DFT-r2SCAN run on SmIrIn (Pnma) (remark: 4f moments left out) finished: total magnetic moment per atom = 0.00 μ_B/atom
r²SCAN+rVV10 run on ZrTiTe₄ (P2/m) finished: total magnetic moment per atom = 0.00 μ_B/atom
DFT-r2SCAN run on Ba4IrO7 (C2) finished: compression modulus = 80 GPa
band alignment (HSE06, as a correction to r²SCAN+rVV10) run on CaSnF6 (P-31c), (10-10) surface, against: Si (remark: about 0.8 eV more on a face of like energy) finished: HSE06 conduction band offset at the most stable surface relative to Si = 0.04 eV, HSE06 limiting injection barrier from Si = 0.04 eV